Computed values

Crystal, System, Functional, Remark, Result
BH₂OC(CH₃)(CHC(CH₃)(O))* → acac* + BH₂* on Rh(211), acac: acetylacetonate, optB88-vdW//rev-vdW-DF2, the same calculation in rev-vdW-DF2 missed its lab check, "forward barrier E_a,fwd, referenced to the adsorbed reactant 0.96 eV; E_a,app (from the gas-phase reactant) -1.47 eV"
the reaction HCOO* → HCO* + O* on Mo(321), -, r2SCAN+rVV10//rev-vdW-DF2, the same calculation in rev-vdW-DF2 missed its lab check, "forward barrier E_a,fwd, referenced to the adsorbed reactant 0.39 eV"
Al–F bond cleavage in Al(CH₃CH(CH₂)CH₃)2F* to give Al(CH₃CH(CH₂)CH₃)2* and F* on the Al-terminated (110) surface of Al₃Ti, -, optB88-vdW//rev-vdW-DF2, "the same calculation in rev-vdW-DF2 missed its lab check; only an estimate, as no saddle converged", "forward barrier E_a,fwd, referenced to the adsorbed reactant 0.53 eV; E_a,app (from the gas-phase reactant) -1.10 eV"
bond scission in SiHCl₃* yielding SiCl₃* + H* on hexagonal MoSi₂(101̄1) terminated by Si atoms, -, optB88-vdW//rev-vdW-DF2, the same calculation in rev-vdW-DF2 missed its lab check; DFT didn't follow the whole path, "forward barrier E_a,fwd, referenced to the adsorbed reactant 0.39 eV; E_a,app (from the gas-phase reactant) -0.13 eV"